Simulation summary

* trigonal Ag1 I2 Rb1 (P-3m1, trigonal): PBEsol frequency of the lowest Γ-point optical mode (negative values denote imaginary frequencies) 48.32 cm^-1
* trigonal Al2 N1 P1 (P3m1, trigonal): RPBE frequency of the lowest Γ-point optical mode (negative values denote imaginary frequencies) 146.0 cm^-1